crystal; case; theory; remark; ΔE_B(Ge 2p) relative to Ge_Si (q = 0) [eV]
4H-silicon carbide; Ge-for-Si substitution paired with a vacancy on the C sublattice, 4H polytype, charge 0, on the C site with 4 Si at 1.89 Å and the Si site with 4 C at 1.89 to 1.90 Å, atom: Ge with 3 C at 1.96 to 2.10 Å, part of the defect; PBEsol ΔSCF on r2SCAN geometries; such values missed their lab check; -0.44